Calculated properties

Calculations on Au₅K (space group No. 191) with DFT-PBEsol yield an enthalpy of formation of -0.2 eV atom⁻¹.